DFT results

HZO (Pc, no. 7), Sr at the Hf position, ferroelectric orthorhombic phase with alternating (001) planes of Hf and Zr, q = -1, S = 1/2, near-C1 symmetry
functional: r2SCAN on HSE06 geometries
remark: this charge is never the stable one
spin population summed over all Hf atoms: -0.02 electrons
spin population summed over all O atoms: 1.00 electrons
spin population summed over all Sr atoms: 0.02 electrons
spin population summed over all Zr atoms: -0.01 electrons

monoclinic hafnia, In at the Hf position paired with a Li interstitial defect, q = +1, S = 1/2, approximately C1 symmetry
functional: HSE06 hybrid DFT
spin population summed over all Hf atoms: -0.04 electrons
spin population summed over all In atoms: 0.00 electrons
spin population summed over all Li atoms: 0.00 electrons
spin population summed over all O atoms: 1.04 electrons